First-principles data

Crystal, Space group, System, Theory, Remark, Result
Si-I, -, "substitutional Ta atom, charge -1, spin 1, about Td symmetry, nucleus: Si with 4 Si at 2.35 to 2.36 Å, 7.72 Å from the atom with the most spin, mean of 12 alike", DD-PBE0 on HSE06 geometries, -, Voronoi atomic spin population ρ 0.002 electrons
monoclinic HfO2, P21/c, "C on O's site next to interstitial F, charge 0, spin 1/2, on the O site with 3 Hf at a mean 2.08 Å, about C1 symmetry, nucleus: Hf with 7 O at 2.09 to 2.27 Å and 1 C at 2.21 Å, 2.21 Å from the atom with the most spin", PBEsol on HSE06 geometries, "a lower, rearranged state exists", Voronoi atomic spin population ρ -0.010 electrons
beta-Si3N4, -, "P substitutional on Si adjacent to a P substitutional on Si, charge +1, spin 1/2, about C1 symmetry, nucleus: P with 4 N at 1.58 to 1.67 Å, part of the defect, 3.11 Å from the atom with the most spin", r2SCAN on HSE06 geometries, this charge is never the stable one, Voronoi atomic spin population ρ 0.050 electrons
zinc-blende Si0.5Ge0.5, -, "H interstitial defect adjacent to an O interstitial defect, an ordered alloy, charge 0, spin 1/2, about Cs symmetry, nucleus: Si with 4 Ge at 2.40 Å, 6.0 Å from the atom with the most spin, mean of 2 alike", DD-PBE0 on HSE06 geometries, this charge is never the stable one, Voronoi atomic spin population ρ 0.017 electrons
4H-SiC, -, "Ti substitutional on Si adjacent to a vacant C site, 4H polytype, charge -1, spin 1/2, on the hexagonal site of C and the quasi-cubic site of Si, about Cs symmetry, nucleus: Si with 3 C at 1.89 to 1.92 Å, 2.75 Å from the atom with the most spin, mean of 2 alike", PBEsol on HSE06 geometries, -, Voronoi atomic spin population ρ 0.146 electrons
alpha-quartz SiO2, "P3221, #154", "Al substitutional on Si, charge +1, spin 1, about C2 symmetry, nucleus: Si with 4 O at 1.59 to 1.69 Å, 1.69 Å from the atom with the most spin, mean of 2 alike", DD-PBE0 on HSE06 geometries, "HSE06, which gave the structure, may spread the hole too far", Voronoi atomic spin population ρ -0.013 electrons
HfZrO4, Pc, "Al on Hf's site next to a vacancy of O, polar orthorhombic phase, Hf and Zr in alternate (001) planes, charge +2, spin 1/2, on the O site with 2 Hf and 2 Zr at a mean 2.19 Å, about C1 symmetry, nucleus: Hf with 7 O at 2.05 to 2.29 Å, 3.75 Å from the atom with the most spin", DD-PBE0 on HSE06 geometries, -, Voronoi atomic spin population ρ -0.001 electrons
C, Fd-3m, "O on C's site, charge -1, spin 1/2, about Cs symmetry, nucleus: C with 4 C at 1.47 to 1.55 Å, 1.47 Å from the atom with the most spin, mean of 2 alike", r2SCAN on HSE06 geometries, -, Voronoi atomic spin population ρ -0.008 electrons
A-La2O3, -, "H interstitial defect adjacent to a H interstitial defect, charge -1, spin 1/2, about C2 symmetry, nucleus: La with 7 O at 2.35 to 2.74 Å, 4.8 Å from the atom with the most spin, mean of 2 alike", r2SCAN on HSE06 geometries, this charge is never the stable one, Voronoi atomic spin population ρ 0.004 electrons
beta-Ga2O3, C2/m, "Mn on Ga's site, charge 0, spin 2, on the Ga site with 6 O at a mean 2.00 Å, about C1 symmetry, nucleus: O with 3 Ga at 1.84 to 2.03 Å and 1 Mn at 2.21 Å, 2.21 Å from the atom with the most spin", r2SCAN on HSE06 geometries, -, Voronoi atomic spin population ρ 0.062 electrons
zinc-blende InP, F-43m, "vacancy of In, charge -1, spin 1, about C2v symmetry, nucleus: P with 3 In at 2.56 Å, with the most spin, mean of 2 alike", HSE06, "a lower, rearranged state exists; the ground state is unsure", Voronoi atomic spin population ρ 0.747 electrons; integrated s spin density inside the atomic PAW sphere 0.021 electrons; spin-up minus spin-down p occupation in the atom's PAW sphere 0.370 electrons; integrated d spin density inside the atomic PAW sphere -0.001 electrons
monoclinic ZrO2, P21/c, "interstitial Zr, charge -1, spin 1/2, about C1 symmetry, nucleus: Zr with 7 O at 2.04 to 2.34 Å, 4.19 Å from the atom with the most spin", PBEsol on HSE06 geometries, -, Voronoi atomic spin population ρ -0.020 electrons
Si2N2O, Cmc21, "vacancy of O next to a vacancy of Si, charge 0, spin 1, about C1 symmetry, nucleus: Si with 1 O at 1.63 Å and 3 N at 1.69 to 1.74 Å, 1.69 Å from the atom with the most spin, the lower in isotropic coupling's size of 2 such", r2SCAN on HSE06 geometries, the ground state is unsure, Voronoi atomic spin population ρ 0.005 electrons
Ga1 In1 O4 Zn1, "P2/m, #10", "F interstitial defect adjacent to a F interstitial defect, Ga and Zn ordered in rows, charge -1, spin 1/2, about Cs symmetry, nucleus: In with 6 O at 2.14 to 2.24 Å, 3.12 Å from the atom with the most spin", r2SCAN on HSE06 geometries, this charge is never the stable one, Voronoi atomic spin population ρ -0.003 electrons